Within HSE12, Lu (P63/mmc) is found to have a density of states within about 0.2 eV of the Fermi level of 1.466 states/eV per atom and a mean Fermi velocity of 3.389 10⁵ m/s. Within PBEsol, MgAu2ZnGa (P3m1) is found to have a lowest optical phonon at the zone centre (negative if imaginary) of 61.00 cm⁻¹.